First-principles data

compound & space group & system & theory & remark & result \\
\hline
potassium pentaselenide & C2/m & at a pressure of 2 GPa & HSE06 & - & distance from Se to its farthest first-shell neighbor 2.642 Å; ΔV/V -8.769 % \\
BiSbTe2Se2 & Cm & at a pressure of 0.5 GPa & PBEsol & doubtful: the cell's symmetry or starting geometry may have kept it from a lower structure & distance from Se to its farthest first-shell neighbor 2.949 Å; ΔV/V -2.728 % \\
α-GeSe & Pnma & +1.5% biaxial strain in the (001) plane & r2SCAN+rVV10 & - & distance from Se to its farthest first-shell neighbor 2.577 Å; strain component in the direction normal to (001) -1.783 % \\
Fe2TeSeS2 & Pm & biaxially strained by +1% in the (100) plane & r2SCAN & - & distance from Se to its farthest first-shell neighbor 2.579 Å; strain component in the direction normal to (100) -0.613 % \\
Cd4Hg2SeSTe4 & C222 & biaxially strained by -0.5% in the (001) plane & HSE06 & - & distance from Se to its farthest first-shell neighbor 2.704 Å; strain component in the direction normal to (001) 0.656 % \\
Se2S & P2_1 & biaxially strained by -2.4% in the (001) plane & HSE06+D3 & - & distance from Se to its farthest first-shell neighbor 2.350 Å; strain component in the direction normal to (001) 0.305 % \\
Pb2Sn6Se7S & Cm & -1% biaxial strain in the (010) plane & r2SCAN+rVV10 & - & distance from Se to its farthest first-shell neighbor 3.174 Å; strain component in the direction normal to (010) 0.643 % \\
VSnS3Se & Ima2 & +1% biaxial strain in the (001) plane & PBEsol & - & distance from Se to its farthest first-shell neighbor 2.903 Å; strain component in the direction normal to (001) -0.451 % \\
Cd4SSe2Te & Amm2 & at a pressure of 4 GPa & HSE06 & - & distance from Se to its farthest first-shell neighbor 2.642 Å; ΔV/V -6.720 % \\
beta-SnSe & Cmcm & -1.5% biaxial strain in the (001) plane & r2SCAN+rVV10 & - & distance from Se to its farthest first-shell neighbor 2.997 Å; strain component in the direction normal to (001) 0.973 % \\
SbTeSe3 & P21/m & at 1.5 GPa & r2SCAN & doubtful: the cell's symmetry or starting geometry may have kept it from a lower structure & distance from Se to its farthest first-shell neighbor 3.018 Å; ΔV/V -5.705 % \\
PbCd2ZnSe4 & Cm & biaxially strained by +0.8% in the (010) plane & HSE06 & - & distance from Se to its farthest first-shell neighbor 2.859 Å; strain component in the direction normal to (010) -0.772 % \\